DFT results

compound  space group  system  functional  remark  result
Ta2MoAu  Fm-3m  -  MACE-MPA-0 (machine-learned potential)  -  C11 224.4 GPa; C12 246.0 GPa; C44 72.61 GPa
Pb2 Se3 Te1 Zn2  Pm  -  GGA-PBEsol  doubtful  average ε∞ 10.68; long-wavelength index of refraction (isotropic average) 3.268
W3Zn2CdGa6  Fmmm  -  PET-OMAD-S (machine-learned potential)  -  bulk modulus 153 GPa
Ge5 Si1 Sn4  R3m  P = 2 GPa  r²SCAN  -  electronic DOS in a window of about ±0.2 eV centered on the Fermi energy 0.078 states/eV per atom